| formula | symmetry | system | theory | result |
|---|---|---|---|---|
| Y4Sb3S | Pmm2 | (100) biaxial strain, ε = +0.5% | r2SCAN | longest Y bond length in the first coordination shell 3.141 Å; out-of-plane strain normal to (100) -0.411 % |
| BaSrY2O5 | P-1 | -1.5% biaxial strain in the (001) plane | r2SCAN | longest Y bond length in the first coordination shell 2.417 Å; out-of-plane strain normal to (001) 1.497 % |
| YScSe2O6F2 | Pm | (010) biaxial strain, ε = +0.8% | r2SCAN | longest Y bond length in the first coordination shell 2.366 Å; out-of-plane strain normal to (010) -0.242 % |
| LaY5Sc2O12 | P1 | - | r2SCAN | longest Y bond length in the first coordination shell 2.371 Å |
| Y6Ir3CoNi2Zn3 | Imm2 | -0.75% uniaxial strain along [001] | r2SCAN | longest Y bond length in the first coordination shell 3.568 Å |
| YIrGe2 | Cmcm | - | r2SCAN | longest Y bond length in the first coordination shell 3.637 Å |
| monoclinic yttrium(III) oxide | - | (010) biaxial strain, ε = +4.5% | r2SCAN | longest Y bond length in the first coordination shell 2.897 Å; out-of-plane strain normal to (010) -2.939 % |